## R-3m Sb(0001) on P63mc AlN(11-20)
r²SCAN+rVV10 with HSE06 band edges results
remark: this method failed a lab check: a barrier's change between two metals on one substrate
electron Schottky barrier: 3.19 eV
hole Schottky barrier: 2.46 eV

## Pm3̄m Sc₃InN (100) on top of Fm3̄m KCl (100), lattice match 2
r²SCAN+rVV10 with HSE06 band edges results
remark: this method failed a lab check: a barrier's change between two metals on one substrate
electron Schottky barrier: 1.06 eV
hole Schottky barrier: 5.54 eV